GeSb2Se4, I at the Se position (site 4 of 4) in a sheet, substitution level 1/16 | r2SCAN+rVV10 (remark: doubtful) | work function 4.76 eV
MgZnO2 (P3m1), (11-20) surface, 6.6 Å film | HSE06 hybrid DFT | calculated band gap 3.81 eV [observed: Mg0.5Zn0.5O (alloy): band gap = 4.5 eV (film, metastable solid solution)]
BeZnO2(110) (#122), 6.0 Å slab | DFT (PBEsol) | electron affinity 3.58 eV
Sb2SSeTe (#160), atomically thin sheet, 3-layer slab | r2SCAN+D3(BJ) (remark: doubtful) | electron affinity 3.98 eV